Calculated properties

* Pb3 Sn1 Zr5(0001) slab (P6₃/mcm, no. 193): DFT (r2SCAN) surface energy per unit area 1.4 J m⁻²
* Mn1 Si1 Zr1 (Pnma, no. 62): DFT (r2SCAN) incompressibility 127 GPa